trigonal P2TeO6F2 (P-3, #147), p-type carriers
functional: r2SCAN + spin-orbit coupling
thermopower at 300 K for a doping level of 1e+18 cm⁻³: 652 uV/K
thermopower at 300 K for a doping level of 1e+19 cm⁻³: 454 uV/K
thermopower at 300 K for a doping level of 1e+20 cm⁻³: 260 uV/K
thermopower at 300 K for a doping level of 1e+21 cm⁻³: 96 uV/K

rhombohedral Ag3Bi3TiS8 (silver bismuth titanium sulfide) (R-3m, #166)
functional: HSE06 + spin-orbit coupling
600 K conductivity-to-relaxation-time ratio (undoped): 0.0016 ×10¹⁸ per Ω m s
900 K conductivity-to-relaxation-time ratio (undoped): 0.060 ×10¹⁸ per Ω m s